Computed values

Zr3GeO8 [I-42m] was studied in r2SCAN, where its formation energy equals -3.27 eV/atom.